First-principles data

anatase-phase TiO2 in which 2 In and 1 W replace Ti atoms in a cell of 8 formula units, lowest-energy configuration found, zero stress, space group P1, axes of the ideal anatase cell with a ≤ b by GGA-PBEsol (remark: not checked against measurements; includes local shifts around the defects) → site-averaged Ti polar displacement δa 0.033 Å, mean Ti polar displacement along the b axis 0.030 Å, c component of the average Ti polar displacement 0.016 Å
SiH3N(CH3)2* → N(CH3)2* + SiH3* step on the Si-terminated IrSi(011) surface, indexed with b < a < c by harmonic transition-state theory on RPBE//rev-vdW-DF2 (remark: it probably has a faster way to split; only an estimate, as no saddle converged) → log10 of the reverse rate constant in s⁻¹ at 300 °C, per site at unit coverages 1.7, log₁₀ of the surface reaction probability per collision from the gas phase at 300 °C -4.0